Relaxed structures from a DFT study of an ordered monolayer of the aminosilane C8H21NSi (O-H* + R-SiMe2(NMe2) → O-SiMe2R* + HNMe2, R = butyl) on hydroxylated wurtzite ZnO(0001), with 5.6 bridging OH per nm²

They can include metastable forms, forms that only their symmetry keeps from distorting, and reference structures, such as a clean host or a free molecule. Many lattices were held, and may come from another functional. Learned potentials proposed many of the starting structures, and made any amorphous part.

A slab (6 C, 18 H, 18 O, 1 Si and 16 Zn atoms), relaxed in rev-vdW-DF2 with the first 18 atoms held:
59
Lattice="5.587 3.2257 0 0 6.4513 0 0 0 42" pbc="T T F"
H 0.863 1.576 1
H 0.863 4.802 1
O 0.86 1.577 1.964
O 3.672 3.197 1.997
O 0.86 4.803 1.964
O 3.672 6.423 1.997
Zn 1.899 3.19 2.626
Zn 4.475 4.81 2.592
Zn 1.899 6.416 2.626
Zn 4.475 8.036 2.592
O 1.752 3.179 4.559
O 4.606 4.812 4.586
O 1.752 6.405 4.559
O 4.606 8.038 4.586
Zn 3.638 3.2 5.166
Zn 3.638 6.425 5.166
Zn 0.864 1.565 5.272
Zn 0.864 4.791 5.272
O 3.585 3.189 7.152
O 3.573 6.416 7.162
O 0.887 1.572 7.258
O 0.884 4.804 7.26
Zn 4.555 4.804 7.744
Zn 4.554 8.027 7.751
Zn 1.783 3.188 8.007
Zn 1.772 6.414 8.028
O 4.537 4.798 9.69
O 4.529 8.018 9.701
O 1.796 3.194 10.029
O 1.764 6.416 10.099
Zn 3.709 3.189 10.43
Zn 3.699 6.403 10.429
Zn 0.676 1.589 10.69
Zn 0.674 4.791 10.677
O 5.307 6.397 11.801
O 5.141 3.188 11.946
H 5.17 6.313 12.762
H 3.107 7.505 13.035
H 2.24 2.61 13.061
Si 4.672 2.976 13.517
C 3.035 2.024 13.557
H 0.818 4.454 13.918
H 3.606 5.23 13.898
C 4.372 4.617 14.403
H 5.309 5.198 14.48
C 0.412 5.294 14.514
H 2.699 1.824 14.589
H 1.262 5.991 14.653
H 4.016 4.444 15.433
H 4.668 7.313 15.739
C 5.522 8.001 15.88
H 1.444 3.241 16.048
H 5.135 8.841 16.49
C 1.019 4.045 16.677
H 1.851 4.743 16.885
H 5.275 5.948 17.787
C 0.492 3.452 17.983
H 1.285 2.933 18.545
H 0.077 4.237 18.637

A slab (6 C, 18 H, 18 O, 1 Si and 16 Zn atoms), relaxed in rev-vdW-DF2 with the first 18 atoms held:
59
Lattice="5.587 0 0 0 6.4513 0 0 0 42" pbc="T T F"
H 0.863 1.576 1
H 0.863 4.802 1
O 0.86 1.577 1.964
O 3.672 3.197 1.997
O 0.86 4.803 1.964
O 3.672 6.423 1.997
Zn 4.475 1.585 2.592
Zn 1.899 3.19 2.626
Zn 4.475 4.81 2.592
Zn 1.899 6.416 2.626
O 4.606 1.587 4.586
O 1.752 3.179 4.559
O 4.606 4.812 4.586
O 1.752 6.405 4.559
Zn 3.638 3.2 5.166
Zn 3.638 6.425 5.166
Zn 0.864 1.565 5.272
Zn 0.864 4.791 5.272
O 3.565 3.187 7.163
O 3.59 6.416 7.154
O 0.881 1.585 7.257
O 0.884 4.798 7.258
Zn 4.553 4.796 7.745
Zn 4.554 1.582 7.756
Zn 1.767 3.191 8.039
Zn 1.781 6.419 7.995
O 4.537 1.582 9.706
O 4.539 4.777 9.695
O 1.807 6.431 10.013
O 1.747 3.202 10.108
Zn 3.717 6.401 10.399
Zn 3.695 3.186 10.452
Zn 0.673 1.565 10.707
Zn 0.688 4.83 10.673
O 5.339 6.38 11.791
O 5.063 3.151 12.027
H 2.912 1.084 12.564
H 1.909 2.56 12.773
H 5.198 6.31 12.753
C 2.719 1.954 13.218
Si 4.295 2.962 13.478
H 3.131 5.144 13.477
H 2.339 1.552 14.168
C 3.761 4.62 14.224
H 4.647 5.266 14.395
H 0.056 1.085 14.505
C 5.276 2.073 14.819
H 1.571 6.04 15.092
H 0.556 2.658 15.162
H 2.254 3.648 15.458
C 2.978 4.479 15.542
H 4.615 1.919 15.69
C 2.209 5.738 15.943
H 2.921 0.119 16.099
H 3.666 4.192 16.358
H 0.594 4.755 17.029
C 1.342 5.55 17.187
H 0.799 0.022 17.444
H 1.953 5.264 18.059

A slab (6 C, 18 H, 18 O, 1 Si and 16 Zn atoms), relaxed in rev-vdW-DF2 with the first 18 atoms held:
59
Lattice="5.587 3.2257 0 0 6.4513 0 0 0 42" pbc="T T F"
H 0.863 1.576 1
H 0.863 4.802 1
O 0.86 1.577 1.964
O 3.672 3.197 1.997
O 0.86 4.803 1.964
O 3.672 6.423 1.997
Zn 1.899 3.19 2.626
Zn 4.475 4.81 2.592
Zn 1.899 6.416 2.626
Zn 4.475 8.036 2.592
O 1.752 3.179 4.559
O 4.606 4.812 4.586
O 1.752 6.405 4.559
O 4.606 8.038 4.586
Zn 3.638 3.2 5.166
Zn 3.638 6.425 5.166
Zn 0.864 1.565 5.272
Zn 0.864 4.791 5.272
O 3.585 3.192 7.15
O 3.58 6.414 7.16
O 0.884 1.576 7.264
O 0.882 4.801 7.259
Zn 4.552 4.801 7.756
Zn 4.551 8.031 7.754
Zn 1.79 3.192 8.009
Zn 1.777 6.411 8.014
O 4.517 4.787 9.707
O 4.513 8.027 9.698
O 1.8 3.2 10.041
O 1.765 6.413 10.072
Zn 3.688 6.41 10.445
Zn 3.711 3.179 10.487
Zn 0.686 1.592 10.619
Zn 0.659 4.792 10.677
O 5.267 6.397 11.793
O 5.198 3.117 11.95
H 5.16 6.471 12.758
H 1.561 2.015 13.202
H 2.392 6.89 13.258
Si 5.518 3.344 13.554
C 1.58 1.036 13.712
H 3.813 5.155 13.837
H 0.919 4.309 14.097
C 4.145 4.293 14.446
H 3.267 3.619 14.508
C 0.105 4.939 14.493
H 4.746 7.596 14.465
H 1.852 1.218 14.766
H 0.335 5.129 15.556
H 5.381 5.474 15.791
C 4.535 4.765 15.858
H 2.993 6.266 16.027
H 4.906 3.907 16.452
C 3.397 5.435 16.632
H 2.568 4.714 16.755
H 4.641 6.713 17.885
C 3.839 5.963 17.996
H 3.008 6.441 18.537
H 4.231 5.151 18.63

A slab (4 H, 18 O and 16 Zn atoms), relaxed in rev-vdW-DF2 with the first 18 atoms held:
38
Lattice="5.587 3.2257 0 0 6.4513 0 0 0 42" pbc="T T F"
H 0.863 1.576 1
H 0.863 4.802 1
O 0.86 1.577 1.964
O 3.672 3.197 1.997
O 0.86 4.803 1.964
O 3.672 6.423 1.997
Zn 1.899 3.19 2.626
Zn 4.475 4.81 2.592
Zn 1.899 6.416 2.626
Zn 4.475 8.036 2.592
O 1.752 3.179 4.559
O 4.606 4.812 4.586
O 1.752 6.405 4.559
O 4.606 8.038 4.586
Zn 3.638 3.2 5.166
Zn 3.638 6.425 5.166
Zn 0.864 1.565 5.272
Zn 0.864 4.791 5.272
O 3.584 3.19 7.156
O 3.583 6.416 7.157
O 0.888 1.574 7.258
O 0.888 4.799 7.257
Zn 4.558 4.803 7.751
Zn 4.558 8.028 7.751
Zn 1.782 3.186 8.017
Zn 1.78 6.412 8.018
O 4.539 4.797 9.699
O 4.539 8.023 9.699
O 1.791 3.187 10.055
O 1.787 6.412 10.057
Zn 3.709 3.185 10.436
Zn 3.708 6.41 10.43
Zn 0.683 1.575 10.693
Zn 0.682 4.797 10.694
O 5.27 3.182 11.845
O 5.279 6.408 11.841
H 5.133 3.178 12.81
H 5.147 6.406 12.806

A slab (12 C, 38 H, 45 O, 2 Si and 40 Zn atoms), relaxed in rev-vdW-DF2 with the first 45 atoms held:
137
Lattice="-5.587 12.9026 0 -5.587 -3.2257 0 0 0 42" pbc="T T F"
H -4.724 -1.65 1
H -4.724 1.576 1
H -4.724 4.802 1
H -10.311 8.027 1
H -4.724 8.027 1
O -4.727 -1.648 1.964
O -1.915 -0.029 1.997
O -4.727 1.577 1.964
O -7.502 3.197 1.997
O -1.915 3.197 1.997
O -4.727 4.803 1.964
O -7.502 6.423 1.997
O -10.314 8.029 1.964
O -4.727 8.029 1.964
O -7.502 9.649 1.997
Zn -3.688 -0.035 2.626
Zn -6.699 1.585 2.592
Zn -1.112 1.585 2.592
Zn -3.688 3.19 2.626
Zn -6.699 4.81 2.592
Zn -9.275 6.416 2.626
Zn -3.688 6.416 2.626
Zn -6.699 8.036 2.592
Zn -9.275 9.642 2.626
Zn -6.699 11.262 2.592
O -3.836 -0.047 4.559
O -6.568 1.587 4.586
O -0.981 1.587 4.586
O -3.836 3.179 4.559
O -6.568 4.812 4.586
O -9.422 6.405 4.559
O -3.836 6.405 4.559
O -6.568 8.038 4.586
O -9.422 9.63 4.559
O -6.568 11.264 4.586
Zn -1.949 -0.026 5.166
Zn -7.536 3.2 5.166
Zn -1.949 3.2 5.166
Zn -7.536 6.425 5.166
Zn -7.536 9.651 5.166
Zn -4.723 -1.661 5.272
Zn -4.723 1.565 5.272
Zn -4.723 4.791 5.272
Zn -10.31 8.016 5.272
Zn -4.723 8.016 5.272
O -2.011 -0.041 7.161
O -7.587 3.187 7.156
O -1.993 3.189 7.153
O -7.6 6.413 7.161
O -7.583 9.637 7.154
O -4.698 -1.646 7.258
O -4.693 1.576 7.259
O -4.699 4.81 7.254
O -10.283 8.028 7.26
O -4.701 8.028 7.262
Zn -6.611 1.577 7.749
Zn -1.028 1.571 7.746
Zn -6.615 4.803 7.747
Zn -6.614 11.252 7.747
Zn -6.619 8.02 7.755
Zn -3.812 -0.036 8.028
Zn -3.799 3.198 8.002
Zn -9.401 6.413 8.028
Zn -3.8 6.418 8.019
Zn -9.385 9.645 8.012
O -1.053 1.546 9.692
O -6.61 1.559 9.699
O -6.634 4.788 9.692
O -6.634 8.001 9.705
O -6.628 11.235 9.696
O -3.775 3.215 10.024
O -9.366 9.659 10.036
O -3.821 -0.029 10.101
O -9.405 6.421 10.093
O -3.779 6.426 10.056
Zn -1.886 -0.061 10.432
Zn -7.45 3.173 10.435
Zn -1.855 3.174 10.418
Zn -7.474 6.39 10.441
Zn -7.447 9.623 10.425
Zn -4.92 -1.656 10.702
Zn -4.879 1.607 10.669
Zn -4.892 4.808 10.68
Zn -4.911 8.019 10.708
Zn -4.891 11.273 10.676
O -0.283 -0.086 11.799
O -5.859 3.149 11.81
O -5.892 6.367 11.82
O -6.025 -0.151 11.969
O -5.98 9.571 11.96
H -0.397 -0.177 12.762
H -3.446 2.615 12.811
H -5.996 3.058 12.771
H -6.015 6.312 12.785
H -2.693 1.006 13.001
H -8.313 7.76 13.049
H -8.933 9.43 13.006
C -2.734 2.027 13.421
Si -6.631 -0.351 13.493
H -9.115 5.235 13.453
C -8.249 8.747 13.54
Si -6.487 9.417 13.525
H -7.658 1.907 13.679
H -4.845 -2.009 14.012
H -7.283 11.753 14.042
C -6.97 1.315 14.309
H -6.758 4.705 14.316
H -5.552 7.222 14.335
H -3.166 1.952 14.434
C -6.512 11.07 14.439
H -5.531 11.572 14.4
H -6.049 1.899 14.478
C -3.882 8.586 14.497
C -5.504 -1.373 14.633
C -5.383 8.288 14.572
H -8.634 8.636 14.569
H -9.286 6.42 14.749
H -3.873 -0.02 15.107
H -0.571 1.149 15.187
H -3.202 6.645 15.16
H -7.456 1.183 15.291
C -7.135 4.812 15.35
C -8.624 4.481 15.42
H -6.745 10.908 15.505
C -4.64 -0.605 15.644
H -5.725 8.403 15.621
H -6.947 5.85 15.667
H -6.533 4.15 15.992
H -8.959 10.616 16.13
H -5.254 0.134 16.192
H -3.396 7.827 16.459
C -3.949 -1.511 16.666
H -2.238 -0.215 17.052
H -4.719 -2.053 17.246
C -3.03 -0.739 17.612
H -3.594 0.022 18.176
H -2.542 -1.402 18.343

A slab (12 C, 38 H, 45 O, 2 Si and 40 Zn atoms), relaxed in rev-vdW-DF2 with the first 45 atoms held:
137
Lattice="-5.587 9.677 0 -5.587 -6.4513 0 0 0 42" pbc="T T F"
H -4.724 -4.875 1
H -4.724 -1.65 1
H -4.724 1.576 1
H -4.724 4.802 1
H -4.724 8.027 1
O -4.727 -4.874 1.964
O -4.727 -1.648 1.964
O -7.502 -0.029 1.997
O -1.915 -0.028 1.997
O -4.727 1.577 1.964
O -7.502 3.197 1.997
O -1.915 3.197 1.997
O -4.727 4.803 1.964
O -7.502 6.423 1.997
O -4.727 8.029 1.964
Zn -3.689 -3.261 2.626
Zn -6.699 -1.641 2.592
Zn -9.276 -0.035 2.626
Zn -3.689 -0.035 2.626
Zn -6.699 1.585 2.592
Zn -1.112 1.585 2.592
Zn -9.276 3.19 2.626
Zn -3.689 3.19 2.626
Zn -6.699 4.81 2.592
Zn -6.699 8.036 2.592
O -3.836 -3.272 4.559
O -6.568 -1.639 4.586
O -3.836 -0.047 4.559
O -6.568 1.587 4.586
O -0.981 1.587 4.586
O -9.423 3.179 4.559
O -3.836 3.179 4.559
O -6.568 4.812 4.586
O -3.836 6.405 4.559
O -6.568 8.038 4.586
Zn -7.536 -0.026 5.166
Zn -1.949 -0.026 5.166
Zn -7.536 3.2 5.166
Zn -1.949 3.2 5.166
Zn -7.536 6.425 5.166
Zn -4.723 -4.886 5.272
Zn -4.723 -1.661 5.272
Zn -4.723 1.565 5.272
Zn -4.723 4.791 5.272
Zn -4.723 8.016 5.272
O -1.985 3.192 7.148
O -7.604 -0.038 7.162
O -2.007 -0.038 7.157
O -7.585 3.184 7.16
O -7.596 6.416 7.155
O -4.696 -4.878 7.254
O -4.706 -1.651 7.26
O -4.706 1.571 7.263
O -4.7 4.817 7.26
O -4.697 8.022 7.264
Zn -1.024 1.573 7.746
Zn -6.621 4.806 7.746
Zn -6.616 8.025 7.748
Zn -6.619 -1.64 7.765
Zn -6.626 1.566 7.758
Zn -3.81 -3.265 8.02
Zn -3.806 -0.046 8.014
Zn -9.393 3.189 8.016
Zn -3.793 3.197 7.971
Zn -3.806 6.42 8.048
O -6.651 -1.642 9.712
O -6.65 1.536 9.716
O -1.044 1.557 9.688
O -6.636 4.803 9.696
O -6.639 8.016 9.694
O -9.371 3.19 10.046
O -3.768 3.207 9.99
O -3.809 -3.257 10.05
O -3.812 -0.037 10.072
O -3.814 6.424 10.128
Zn -1.877 -0.048 10.426
Zn -7.457 3.18 10.416
Zn -1.865 3.171 10.431
Zn -7.483 6.412 10.445
Zn -7.465 -0.057 10.525
Zn -4.868 1.609 10.571
Zn -4.901 -4.887 10.707
Zn -4.926 -1.659 10.701
Zn -4.901 4.797 10.658
Zn -4.922 8.042 10.706
O -5.905 -3.315 11.827
O -0.289 -0.063 11.817
O -5.819 3.167 11.771
O -5.985 -0.165 11.983
O -6.077 6.421 11.954
H -5.945 3.135 12.736
H -6.069 -3.315 12.788
H -0.42 -0.1 12.782
H -3.133 0.263 12.885
H -7.855 4.16 13.111
H -3.767 1.904 13.152
H -8.827 5.63 13.189
Si -5.545 0.152 13.541
C -3.791 0.867 13.534
Si -6.448 6.181 13.544
H -7.554 1.653 13.666
C -7.995 5.092 13.692
H -2.121 -1.373 13.977
H -4.617 4.487 13.953
H -4.896 -2.178 14.123
H -7.506 -2.128 14.077
C -6.733 1.391 14.355
C -4.959 5.425 14.422
H -4.112 6.134 14.375
H -3.345 0.872 14.543
C -6.864 7.78 14.453
H -6.001 8.464 14.492
C -5.515 -1.405 14.622
H -4.877 -5.407 14.685
H -6.226 2.326 14.653
H -9.379 2.873 14.667
C -6.899 -1.962 14.99
C -8.409 4.744 15.13
H -6.564 -4.098 15.169
C -9.613 3.804 15.216
H -7.195 0.984 15.27
H -5.155 5.221 15.488
H -7.154 7.568 15.496
H -7.452 -1.197 15.567
H -4.97 -1.154 15.554
H -3.434 2.847 15.75
H -7.56 4.276 15.665
H -8.644 5.671 15.686
C -6.866 -3.253 15.816
C -2.617 2.886 16.487
H -6.078 -3.166 16.587
H -10.887 2.816 16.7
C -10.008 3.478 16.655
H -2.592 1.921 17.017
H -4.664 -5.281 17.214
H -9.181 2.976 17.184
H -2.876 3.668 17.221

A slab (12 C, 38 H, 45 O, 2 Si and 40 Zn atoms), relaxed in rev-vdW-DF2 with the first 45 atoms held:
137
Lattice="5.587 0 0 0 16.1283 0 0 0 42" pbc="T T F"
H 0.863 1.576 1
H 0.863 4.802 1
H 0.863 8.027 1
H 0.863 11.253 1
H 0.863 14.479 1
O 0.86 1.577 1.964
O 3.672 3.197 1.997
O 0.86 4.803 1.964
O 3.672 6.423 1.997
O 0.86 8.029 1.964
O 3.672 9.649 1.997
O 0.86 11.254 1.964
O 3.672 12.874 1.997
O 0.86 14.48 1.964
O 3.672 16.1 1.997
Zn 4.475 1.585 2.592
Zn 1.899 3.19 2.626
Zn 4.475 4.81 2.592
Zn 1.899 6.416 2.626
Zn 4.475 8.036 2.592
Zn 1.899 9.642 2.626
Zn 4.475 11.262 2.592
Zn 1.899 12.867 2.626
Zn 4.475 14.487 2.592
Zn 1.899 16.093 2.626
O 4.606 1.587 4.586
O 1.752 3.179 4.559
O 4.606 4.812 4.586
O 1.752 6.405 4.559
O 4.606 8.038 4.586
O 1.752 9.63 4.559
O 4.606 11.264 4.586
O 1.752 12.856 4.559
O 4.606 14.489 4.586
O 1.752 16.082 4.559
Zn 3.638 3.2 5.166
Zn 3.638 6.425 5.166
Zn 3.638 9.651 5.166
Zn 3.638 12.877 5.166
Zn 3.638 16.102 5.166
Zn 0.864 1.565 5.272
Zn 0.864 4.791 5.272
Zn 0.864 8.016 5.272
Zn 0.864 11.242 5.272
Zn 0.864 14.467 5.272
O 0.874 1.618 7.235
O 3.58 3.188 7.167
O 3.59 6.419 7.151
O 3.552 9.648 7.164
O 3.592 12.874 7.166
O 0.873 14.445 7.234
O 3.627 16.094 7.175
O 0.889 4.791 7.253
O 0.876 8.031 7.263
O 0.88 11.256 7.272
Zn 4.572 1.61 7.785
Zn 4.561 4.806 7.752
Zn 4.543 8.043 7.759
Zn 4.546 11.244 7.769
Zn 4.574 14.455 7.793
Zn 1.745 16.096 7.867
Zn 1.781 6.408 7.996
Zn 1.755 9.639 8.048
Zn 1.795 12.866 8.03
Zn 1.788 3.197 8.054
O 4.549 4.793 9.695
O 4.505 8.064 9.704
O 4.509 11.242 9.714
O 4.579 1.572 9.772
O 4.592 14.497 9.785
O 1.743 16.11 9.836
O 1.8 6.397 10.011
O 1.805 3.17 10.087
O 1.685 9.656 10.139
O 1.826 12.926 10.052
Zn 3.614 16.097 10.091
Zn 3.714 6.413 10.405
Zn 3.717 3.204 10.501
Zn 3.645 9.651 10.505
Zn 3.73 12.865 10.504
Zn 0.692 4.793 10.71
Zn 0.659 7.983 10.664
Zn 0.672 11.328 10.657
Zn 0.734 1.545 10.764
Zn 0.757 14.557 10.759
O 5.329 6.435 11.79
O 5.336 12.81 11.835
O 5.252 3.233 11.87
O 0.472 0.002 12.142
O 4.778 9.615 12.14
H 3.028 7.397 12.612
H 3.514 15.022 12.734
H 3.112 1.73 12.844
H 5.084 3.252 12.83
H 5.237 6.491 12.759
H 5.205 12.663 12.791
H 2.104 11.116 13.052
H 2.216 13.829 13.081
H 1.748 8.366 13.346
C 2.68 14.773 13.416
Si 1.402 0.027 13.51
C 2.776 7.989 13.514
C 2.353 1.657 13.646
H 1.702 2.544 13.578
Si 3.957 9.494 13.559
H 2.031 5.319 13.677
C 2.868 11.013 13.846
H 3.449 11.949 13.875
H 3.129 14.578 14.404
H 0.791 6.258 14.519
H 2.896 1.708 14.607
C 1.823 5.868 14.616
H 5.244 13.912 14.642
C 2.789 7.051 14.729
H 2.327 10.932 14.805
H 4.988 0.312 14.932
H 3.812 6.656 14.889
H 0.166 8.465 15.009
C 5.115 9.362 15.04
H 0.19 10.242 15.087
C 0.368 15.921 15.079
C 0.116 14.462 15.487
H 2.55 7.62 15.649
H 1.176 4.085 15.712
H 1.08 13.954 15.683
C 1.893 4.915 15.808
H 0.871 0.32 15.915
H 2.9 4.474 15.903
H 4.539 9.329 15.981
H 4.019 12.328 16.272
H 3.85 14.835 16.542
H 1.672 5.445 16.749
C 4.809 14.311 16.721
C 4.541 12.852 17.089
H 5.483 12.312 17.279
H 5.284 14.835 17.57
H 3.917 12.768 17.993

A slab (10 H, 45 O and 40 Zn atoms), relaxed in rev-vdW-DF2 with the first 45 atoms held:
95
Lattice="-5.587 9.677 0 -5.587 -6.4513 0 0 0 42" pbc="T T F"
H -4.724 -4.875 1
H -4.724 -1.65 1
H -4.724 1.576 1
H -4.724 4.802 1
H -4.724 8.027 1
O -4.727 -4.874 1.964
O -4.727 -1.648 1.964
O -7.502 -0.029 1.997
O -1.915 -0.028 1.997
O -4.727 1.577 1.964
O -7.502 3.197 1.997
O -1.915 3.197 1.997
O -4.727 4.803 1.964
O -7.502 6.423 1.997
O -4.727 8.029 1.964
Zn -3.689 -3.261 2.626
Zn -6.699 -1.641 2.592
Zn -9.276 -0.035 2.626
Zn -3.689 -0.035 2.626
Zn -6.699 1.585 2.592
Zn -1.112 1.585 2.592
Zn -9.276 3.19 2.626
Zn -3.689 3.19 2.626
Zn -6.699 4.81 2.592
Zn -6.699 8.036 2.592
O -3.836 -3.272 4.559
O -6.568 -1.639 4.586
O -3.836 -0.047 4.559
O -6.568 1.587 4.586
O -0.981 1.587 4.586
O -9.423 3.179 4.559
O -3.836 3.179 4.559
O -6.568 4.812 4.586
O -3.836 6.405 4.559
O -6.568 8.038 4.586
Zn -7.536 -0.026 5.166
Zn -1.949 -0.026 5.166
Zn -7.536 3.2 5.166
Zn -1.949 3.2 5.166
Zn -7.536 6.425 5.166
Zn -4.723 -4.886 5.272
Zn -4.723 -1.661 5.272
Zn -4.723 1.565 5.272
Zn -4.723 4.791 5.272
Zn -4.723 8.016 5.272
O -7.59 -0.033 7.157
O -2.003 -0.033 7.157
O -7.591 3.192 7.157
O -2.003 3.193 7.157
O -7.591 6.418 7.158
O -4.7 -4.875 7.258
O -4.699 -1.65 7.258
O -4.699 1.576 7.258
O -4.699 4.801 7.258
O -4.7 8.027 7.258
Zn -6.616 -1.645 7.751
Zn -6.616 1.58 7.751
Zn -1.03 1.581 7.751
Zn -6.617 4.805 7.752
Zn -6.617 8.031 7.752
Zn -3.807 -3.263 8.018
Zn -3.806 -0.037 8.018
Zn -9.394 3.189 8.017
Zn -3.805 3.189 8.018
Zn -3.806 6.415 8.016
O -6.631 -1.647 9.699
O -6.631 1.581 9.699
O -1.047 1.579 9.699
O -6.632 4.805 9.7
O -6.635 8.029 9.701
O -3.796 -3.259 10.057
O -3.796 -0.032 10.056
O -9.383 3.192 10.056
O -3.795 3.193 10.057
O -3.793 6.418 10.054
Zn -7.462 -0.032 10.431
Zn -1.877 -0.034 10.434
Zn -7.464 3.193 10.434
Zn -1.876 3.193 10.434
Zn -7.465 6.416 10.435
Zn -4.904 -4.872 10.694
Zn -4.902 -1.645 10.695
Zn -4.902 1.581 10.697
Zn -4.902 4.806 10.695
Zn -4.903 8.031 10.693
O -5.899 -3.26 11.846
O -5.896 -0.034 11.844
O -0.313 -0.035 11.845
O -5.9 3.189 11.847
O -5.895 6.416 11.844
H -6.034 -3.263 12.811
H -6.029 -0.034 12.809
H -0.448 -0.036 12.81
H -6.035 3.185 12.812
H -6.024 6.412 12.81
